Computed values

Within LAK on r2SCAN geometries, a Zn atom (bonded to 4 O; 3.59 Å from the defect) at interstitial H (charge +1; as a hydroxyl; nearest metals Zn at 2.4 Å, In at 2.7 Å, Zn at 2.9 Å, Ga at 3.0 Å and Zn at 3.0 Å) in amorphous phase of InGaZnO4 (3 K/ps quench) (remark: such values missed their lab check; a learned potential made the glass; includes a lasting rearrangement of the glass) is found to have a ⁶⁷Zn quadrupole coupling constant (C_Q) of 26.2 MHz.